First-principles data

According to DFT (PBEsol), AgAlTe2 (I-42d) (at 4 GPa) has a softest optical mode frequency at q = 0 (negative if unstable) of 15.80 1/cm, an orientation-averaged phonon thermal conductivity at room temperature of 0.948 W/m-K, an in-plane (⊥ c) lattice thermal conductivity at room temperature of 0.986 W/m-K, a lattice thermal conductivity in the c direction at room temperature of 0.872 W/m-K and an average lattice thermal conductivity of the isotopically pure crystal at room temperature of 0.952 W/m-K.
According to DFT (PBEsol), Sr3BaO4 (Pm-3m, no. 221) (at 6 GPa) has a softest optical mode frequency at q = 0 (negative if unstable) of 67.76 1/cm, an orientation-averaged phonon thermal conductivity at room temperature of 6.473 W/m-K and an average lattice thermal conductivity of the isotopically pure crystal at room temperature of 6.489 W/m-K.
According to SevenNet-l3i5 (machine-learned potential), Sr2OBrI (C2/m, no. 12) has a softest optical mode frequency at q = 0 (negative if unstable) of 32.19 1/cm.
At the HISS level, Ca4Ru (Pm-3m) shows a softest optical mode frequency at q = 0 (negative if unstable) of 61.40 1/cm.